| compound | symmetry | case | method | remark | result | lab value |
|---|---|---|---|---|---|---|
| Ga<sub>2</sub>AlN<sub>3</sub> | Imm2 | - | r2SCAN | - | volume 11 Å³ per atom | - |
| Sr<sub>2</sub>Si<sub>2</sub>H<sub>7</sub> | P-3 | - | DD-RSH-CAM with spin-orbit coupling | - | calculated excess of the least direct gap over the band gap by DD-RSH-CAM 0.98 eV | - |
| WAlSi(110) surface | Fdd2 | - | r2SCAN | - | work function 4.5 eV | - |
| Ba<sub>2</sub>Sc<sub>8</sub>ZrPd<sub>8</sub>Sb<sub>9</sub>S<sub>2</sub> | I-4m2 | - | PBEsol | - | bulk modulus 91 GPa | - |
| CaPuO<sub>4</sub> | C2/m | - | HSE06 | - | calculated band gap 1.6 eV | - |
| germanium monosulfide (GeS) | Pnma | - | r2SCAN+rVV10 | - | shear modulus 22 GPa; Young's modulus 53 GPa | - |
| Hf<sub>2</sub>OsTl | P4/mmm | - | r2SCAN | - | net magnetic moment 0.0 μB per atom | - |
| LaNi<sub>2</sub>Ir<sub>3</sub>(21-30) surface | P6/mmm | NM calculation | r2SCAN | - | surface energy 2.3 J/m² | - |
| Cu<sub>3</sub>Te | R-3m | - | r2SCAN | - | formation energy 0.0 eV per atom | - |
| BaSrMgWO<sub>6</sub> | F-43m | - | TASK | - | calculated excess of the least direct gap over the band gap in TASK 0.06 eV | - |
| lanthanum indate (LaInO<sub>3</sub>) | R-3 | (11-20) surface | r2SCAN | perhaps lowered by a distortion | surface energy 0.9 J/m² | - |
| ZrFe<sub>2</sub>Si<sub>2</sub>(116) surface | I4/mmm | - | r2SCAN | - | work function 4.3 eV | - |
| SiNF(10-17) surface | R3m | - | r2SCAN+rVV10 | may be polar | surface energy 2.0 J/m² | - |
| AgRh<sub>2</sub>Se<sub>4</sub> | C2/m | - | r2SCAN+rVV10 | - | volume 19 Å³ per atom | - |
| Bi<sub>31</sub>CmO<sub>16</sub>Se<sub>32</sub> | P4mm | - | r2SCAN+rVV10 | - | density 8.27 g/cm³; energy above competing phases 52 meV/atom; cohesive energy 3.48 eV/atom | - |
| Ti2Cu2P3 | P63/mmc | - | r2SCAN | - | density 5.08 g/cm³; cohesive energy 4.69 eV/atom; states at Fermi level 0.368 per eV per atom | - |
| double perovskite lanthanum magnesium titanate(010) surface | - | - | r2SCAN | on (010), C next to La and Mg, H to O | energy of CH4's fragments side by side in r2SCAN 0.37 eV | - |
| BaLa<sub>2</sub>Si<sub>28</sub>N<sub>40</sub> | P1 | - | r2SCAN | - | volume 12 Å³ per atom | - |
| Ta<sub>48</sub>MnSi<sub>15</sub> | P1 | - | r2SCAN | - | volume 17 Å³ per atom | - |
| YNi<sub>3</sub> | P3m1 | - | r2SCAN | the magnetic order is undecided | net magnetic moment 0.2 μB per atom | YNi3 (R-3m): saturation moment per atom 0.04 μB |
| LiBa<sub>7</sub>Cu<sub>4</sub>Ir<sub>4</sub>O<sub>24</sub> | P1 | - | r2SCAN+U | - | volume 13 Å³ per atom | - |
| ZrTaS<sub>4</sub> | P2/m | - | r2SCAN+D4 | - | net magnetic moment 0.0 μB per atom | - |
| La<sub>2</sub>ZnSiN<sub>4</sub> | I-4 | - | HSE06 | - | calculated least direct gap 3.21 eV; calculated band gap with spin-orbit coupling 2.98 eV; density 6.39 g/cm³; energy above competing phases 172 meV/atom | - |
| SrMg<sub>2</sub>AlN<sub>3</sub> | Pbca | - | r2SCAN | - | formation energy -1.1 eV per atom | - |
| Mg<sub>2</sub>Nb<sub>5</sub>Ir<sub>5</sub>Zn<sub>3</sub>Sb<sub>2</sub> | Imm2 | - | HSE06 | - | calculated least direct gap 0.75 eV; calculated band gap with spin-orbit coupling 0.66 eV | - |
| ordered CaGa<sub>0.5</sub>Al<sub>1.5</sub>O<sub>4</sub> | Pm | - | HSE06 | - | calculated least direct gap 6.21 eV | - |
| Zr<sub>3</sub>Ir<sub>3</sub>SiP<sub>2</sub> | Pnma | - | r2SCAN | - | net magnetic moment 0.0 μB per atom | - |
| zirconium nickel tin half-Heusler | - | - | HSE06 | - | net magnetic moment 0.0 μB per atom | - |
| GaAsO3 | C2/c | (10-1) surface | r2SCAN+rVV10 | - | surface energy 0.8 J/m² | - |
| rock salt silver fluoride | - | - | r2SCAN | - | formation energy -1.1 eV per atom | formation enthalpy -48.5 kcal/mol (NaCl type, 298 K) |
| rock-salt ThN | Fm-3m | no spin | r2SCAN | - | density 11.83 g/cm³; cohesive energy 7.09 eV/atom; states at Fermi level 0.51 per eV per atom | ThN (Fm-3m): density 11.9 g/cm³, cohesive energy 1426 kJ/mol, or 7.39 eV per atom (heats of formation) |
| Rb<sub>17</sub>CuC<sub>18</sub>O<sub>18</sub>N<sub>18</sub> | C2 | - | r2SCAN | - | volume 16 Å³ per atom | - |